InAlP2 (space group P-4m2), Na on In's site / r²SCAN / shortest Na–P separation, defect charge +1 2.73 angstrom / Δr(Na) from the lattice site, q = +1 0.62 angstrom / shortest Na–P separation, defect charge -1 2.63 angstrom / Δr(Na) from the lattice site, q = -1 0.05 angstrom / shortest Na–P separation, defect charge -2 2.61 angstrom / Δr(Na) from the lattice site, q = -2 0.01 angstrom